First-principles data

β-gallia [No. 12], Te_O, +2 charge state, on the oxygen site with 3 gallium neighbors between 1.84 and 1.94 Å by r²SCAN (remark: such values missed their lab check, which had only other elements) => Ga 2p binding energy shift relative to defect-free bulk in the initial-state approximation (single atom 2.5 Å from the defect centre) 0.87 eV, Ga 2p binding energy shift relative to defect-free bulk in the initial-state approximation (single atom 2.6 Å from the defect centre) 1.37 eV, Ga 2p binding energy shift relative to defect-free bulk in the initial-state approximation (single atom 2.7 Å from the defect centre) 1.05 eV, Ga 2p binding energy shift relative to defect-free bulk in the initial-state approximation (single atom 3.1 Å from the defect centre) 0.94 eV, initial-state Ga 2p core-level binding-energy shift relative to the perfect crystal (single atom 3.2 Å from the defect center, lower value of the 2 inequivalent sites at that distance) 0.73 eV, initial-state Ga 2p core-level shift (CLS, binding-energy scale) from pristine bulk for one atom in the shell 3.2 Å from the defect center, higher in value of the shell's 2 site classes 1.02 eV
wurtzite gallium mononitride, Sn_Ga-Mg_Ga pair, charge state 0 by r²SCAN (remark: such values missed their lab check, which had only other elements) => Ga 2p binding energy shift relative to defect-free bulk in the initial-state approximation (single atom 3.5 Å from the defect centre) -0.18 eV, Ga 2p binding energy shift relative to defect-free bulk in the initial-state approximation (single atom 3.9 Å from the defect centre) -0.11 eV, initial-state contribution to the Ga 2p XPS binding-energy shift from the pristine crystal, averaged over 2 atoms 4.2 Å from the defect centre -0.20 eV, initial-state contribution to the Ga 2p XPS binding-energy shift from the pristine crystal, averaged over 2 atoms 4.5 Å from the defect centre -0.21 eV